Calculated properties

Ge24As15Te29S32 glass (at.%)
functional: r²SCAN with HSE06's shift
remark: a learned potential made the glass; this method failed a lab check: Tauc gap, between like materials
calculated Tauc gap: 0.979 eV

amorphous Hf70Si30 oxynitride with 50% N
functional: r²SCAN with HSE06's shift
remark: a learned potential made the glass
calculated Tauc gap: 3.44 eV
n(633 nm): 2.285

Hf0.62La0.38O0.72N0.72 glass
functional: r²SCAN with HSE06's shift
remark: a learned potential made the glass
calculated Tauc gap: 3.30 eV
n(633 nm): 2.418

Ge23As21Se26S30 glass (at.%)
functional: r2SCAN
remark: a learned potential made the glass
static dielectric constant ε_0: 9.46